DFT results

According to r2SCAN on HSE06 geometries, N on O's site next to N on O's site in rutile SnO2 in P42/mnm (charge +1, spin 1/2, about C1 symmetry, nucleus: O with 3 Sn at 2.06 Å, 3.73 Å from the atom with the most spin) (remark: this charge is never the stable one) has a quadrupole coupling eQVzz/h of ¹⁷O of 6.42 MHz and a net spin on the atom (in its Voronoi cell) of 0.018 electrons.